First-principles data

r2SCAN predicts that polar orthorhombic (Pca21) Hf0.5Zr0.5O2 with Ca on 6.25% of the cation sites and compensating vacancies on 3.12% of the O sites (clamped to the polar phase's (111) plane at -2% biaxial strain, in its own lowest orientation, one quasi-random Hf15Zr15Ca2O62 cell) (remark: not checked against measurements) has an energy relative to the polar Pca21 film of 0.0 meV per formula unit.
PBEsol predicts that Sc-doped antipolar orthorhombic Pbca HfO2 with 6.25% Sc on the cation sites and 1.56% charge-compensating O vacancies on the O sites (lattice-matched to the polar phase's (111) plane under -2% biaxial strain, own minimum-energy orientation, cation disorder from a single Hf30Sc2O63 SQS) (remark: not checked against measurements) has an energy relative to the polar Pca21 film of -21.6 meV per formula unit.
r2SCAN+rVV10 predicts that ZrO2 with the monoclinic P21/c structure, Ba acceptors on 6.25% of the cation sublattice, O-site vacancies (3.12%) providing charge compensation (lattice-matched to the polar phase's (001) plane under 0% biaxial strain, own minimum-energy orientation, cation disorder from a single Zr30Ba2O62 SQS) (remark: not checked against measurements) has an energy relative to the polar Pca21 film of -9.0 meV per formula unit.
LDA predicts that Hf0.5Zr0.5O2:Ti (Pca2₁, Ti on 12.5% of cation sites) (lattice-matched to the polar phase's (111) plane under -2% biaxial strain, own minimum-energy orientation, cation disorder from a single Hf14Zr14Ti4O64 SQS) (remark: not checked against measurements) has an energy relative to the polar Pca21 film of -0.5 meV per formula unit.
PBEsol predicts that monoclinic (P21/c) HfO2 with Al on 6.25% of the cation sites and Nb on 6.25% of the cation sites (clamped to the polar phase's (001) plane at -2% biaxial strain, in its own lowest orientation, one quasi-random Hf28Al2Nb2O64 cell) (remark: not checked against measurements) has an energy relative to the polar Pca21 film of -53.8 meV per formula unit.
HSE06 on r2SCAN+rVV10 geometries predicts that monoclinic HfO2, space group P21/c, anion-doped with nitrogen (3.12% of anion sites) and containing 1.56% compensating oxygen vacancies (pseudomorphic to the polar phase's (111) plane biaxially strained by -2%, adopting its own minimum-energy orientation, Hf32O61N2 cell) (remark: not checked against measurements; the monoclinic phase is strongly distorted) has an energy relative to the polar Pca21 film of -22.1 meV per formula unit.
PBEsol predicts that vacancy-compensated In-doped Pca2₁ ZrO2, In on 6.25% of cation sites and vacancies on 1.56% of O sites (lattice-matched to the polar phase's (111) plane under +2% biaxial strain, own minimum-energy orientation, cation disorder from a single Zr30In2O63 SQS) (remark: not checked against measurements) has an energy relative to the polar Pca21 film of 0.0 meV per formula unit.
HSE06 on r2SCAN+rVV10 geometries gives tetragonal P42/nmc Hf0.5Zr0.5O2 with Sc substituting 12.5% of the cation sites and charge-compensating vacancies on 3.12% of the O sites (lattice-matched to the polar phase's (111) plane under 0% biaxial strain, own minimum-energy orientation, cation disorder from a single Hf14Zr14Sc4O62 SQS) (remark: the same calculation in r2SCAN+rVV10 missed its lab check) an energy relative to the polar Pca21 film of 10.0 meV per formula unit.
PBEsol predicts that antipolar orthorhombic (Pbca) HfO2 with Al on 12.5% of the cation sites and compensating vacancies on 3.12% of the O sites (clamped to the polar phase's (111) plane at -2% biaxial strain, in its own lowest orientation, one quasi-random Hf28Al4O62 cell) (remark: not checked against measurements; a more distorted form of the stress-free polar phase is lower) has an energy relative to the polar Pca21 film of -26.8 meV per formula unit.
HSE06 on r2SCAN+rVV10 geometries gives tetragonal HfO2 (P42/nmc) whose O sites are 3.12% vacant, uncompensated (pseudomorphic to the polar phase's (111) plane biaxially strained by 0%, adopting its own minimum-energy orientation, Hf32O62 cell) (remark: the same calculation in r2SCAN+rVV10 missed its lab check) an energy relative to the polar Pca21 film of 67.9 meV per formula unit.
HSE06 on r2SCAN+rVV10 geometries predicts that tetragonal P42/nmc ZrO2 (film constrained in plane to the (101) net of the polar phase, biaxially strained by +1%, in its own energetically favored orientation) (remark: the same calculation in r2SCAN+rVV10 missed its lab check) has an energy relative to the polar Pca21 film of 28.8 meV per formula unit.
r2SCAN+rVV10 predicts that polar orthorhombic (Pca21) HfO2 with La on 6.25% of the cation sites and compensating vacancies on 1.56% of the O sites (clamped to the polar phase's (111) plane at -3% biaxial strain, in its own lowest orientation, one quasi-random Hf30La2O63 cell) (remark: not checked against measurements) has an energy relative to the polar Pca21 film of -1.4 meV per formula unit.
r2SCAN+rVV10 gives HfO2 with the monoclinic P21/c structure, Lu acceptors on 6.25% of the cation sublattice, O-site vacancies (1.56%) providing charge compensation (lattice-matched to the polar phase's (001) plane under 0% biaxial strain, own minimum-energy orientation, cation disorder from a single Hf30Lu2O63 SQS) (remark: not checked against measurements) an energy relative to the polar Pca21 film of -32.5 meV per formula unit.